Calculations on Sn2GeSi (C2) (+2.4% uniaxial strain along [100]) with r2SCAN yield a lowest optical phonon at the zone centre (negative if imaginary) of 59.49 cm⁻¹. Measurements on unstrained SiO2 (amorphous) find an electronic permittivity of 2.13. Calculations on orthorhombic SiO2 (C222_1) (+4.5% uniaxial strain along [001]) with r²SCAN+D3(BJ) (remark: doubtful: the cell's symmetry or starting geometry may have kept it from a lower structure) yield a lowest optical phonon at the zone centre (negative if imaginary) of -49.42 cm⁻¹ and a mean electronic relative permittivity of 2.127. Calculations on BiO2 (C2/c) (+1% uniaxial strain along [001]) with r2SCAN yield a lowest optical phonon at the zone centre (negative if imaginary) of 55.60 cm⁻¹, a mean electronic relative permittivity of 6.251 and a long-wavelength refractive index (mean over directions) of 2.500. With r2SCAN, we obtain for monoclinic sodium calcium hafnium telluride (Na2CaHfTe4) (P2/m) (-2.4% biaxial strain in the (001) plane) a lowest optical phonon at the zone centre (negative if imaginary) of 51.48 cm⁻¹. Calculations on tetragonal zirconium palladium phosphide (Zr2PdP3) (P-4m2) with PET-MAD-S 1.6 (machine-learned potential) yield a lowest optical phonon at the zone centre (negative if imaginary) of 59.28 cm⁻¹. With HSE06, we obtain for cubic Ta-W-Ti compound Ta2WTi (Fm-3m) a lowest optical phonon at the zone centre (negative if imaginary) of 111.2 cm⁻¹. With HSE06, we obtain for rhombohedral Ca-Pt-Cu compound CaPtCu2 (R3m) (on the lattice of CaNiCu2) a lowest optical phonon at the zone centre (negative if imaginary) of 78.98 cm⁻¹. Calculations on orthorhombic Ti-Co compound TiCo5 (Cmmm) with r2SCAN (remark: doubtful) yield a lowest optical phonon at the zone centre (negative if imaginary) of 154.3 cm⁻¹. Calculations on orthorhombic iron manganese boride (FeMn3B2) (Fmm2) (-1% biaxial strain in the (001) plane) with PBEsol yield a lowest optical phonon at the zone centre (negative if imaginary) of 263.2 cm⁻¹. Calculations on IrCoZnGa (F-43m) with HSE06 yield a lowest optical phonon at the zone centre (negative if imaginary) of 190.6 cm⁻¹. With PBEsol, we obtain for LaTiSi3 (P63/mmc) a lowest optical phonon at the zone centre (negative if imaginary) of 88.05 cm⁻¹, a resistivity from phonons at 300 K (in the basal plane) of 25.68 μΩ cm, a resistivity from phonons at 300 K (along c) of 27.01 μΩ cm, an electron-phonon coupling constant λ of 0.196 and an electrons' mean free path at 300 K of 13.23 nm. Calculations on orthorhombic V-Al compound V5Al (Cmmm) (at 20 GPa) with HSE06 yield a lowest optical phonon at the zone centre (negative if imaginary) of 174.0 cm⁻¹. Calculations on CaClI (P3m1) with LDA yield a lowest optical phonon at the zone centre (negative if imaginary) of 108.8 cm⁻¹. Calculations on monoclinic Co-Cu-Al compound Co2CuAl5 (Pm) with PBEsol yield a lowest optical phonon at the zone centre (negative if imaginary) of 100.4 cm⁻¹, an electron-phonon coupling constant λ of 0.230 and an electrons' mean free path at 300 K of 9.408 nm. Calculations on Sc2SiTe (R-3m) (-1% biaxial strain in the (10-10) plane) with PBEsol yield a lowest optical phonon at the zone centre (negative if imaginary) of 149.6 cm⁻¹. Calculations on orthorhombic Ni-Au-Cu-Sn compound NiAu2CuSn2 (Immm) (+2.25% uniaxial strain along [001]) with HSE06 yield a lowest optical phonon at the zone centre (negative if imaginary) of 44.41 cm⁻¹.